PBE0@PBE gives tetragonal AuNaF4 in I4/mcm, no. 140 (+2% biaxial strain in the (110) plane, other dimensions held) a computed direct band gap of 4.932 eV.
SevenNet-0 (machine-learned potential) gives trigonal CoRh in P-3m1, no. 164 (+1% uniaxial strain along [11-20], other dimensions held) an E_strained − E_unstrained of 1.271 meV per atom and a uniaxial normal stress (compression negative) of 3.139 GPa.
revPBE predicts that PdNi in Pmmn (spins alternating (010) planes) has a net magnetization of 0.00 μB per atom.
DFT-LDA gives La2GaScO6 in P4/mmm (at 10 GPa) a V/N of 11.5 Å³ per atom.